At the rev-vdW-DF2 level, the band of the bend of OH bonded to Hf and Si (one mode per cell) at the reacting site after the step O-HfCl3* + glycol → O-HfCl2(OCH2CH2OH)* + HCl (earlier: HfCl4 binds at O-H and loses Cl as HCl) on α-cristobalite SiO2(101) with 4.9 single silanols per nm² (1.6 nm² cell) (remark: such values missed their lab check in r2SCAN+rVV10; the product may have lower forms) shows a ν̃_harm of 1033 cm-1.